Simulation summary

| Crystal | Symmetry | Functional | Remark | Result |
|---|---|---|---|---|
| HfZrVSe6 (hafnium zirconium vanadium selenide) | No. 156 | BLYP | - | density of states within about 0.2 eV of the Fermi level 0.515 states/eV per atom; spin polarisation near the Fermi level 35.00 %; largest spin moment on one atom 1.990 μB |
| Cu2O4Si | No. 121 | PBEsol | not the ground state | density of states within about 0.2 eV of the Fermi level 0.525 states/eV per atom; largest spin moment on one atom 0.000 μB |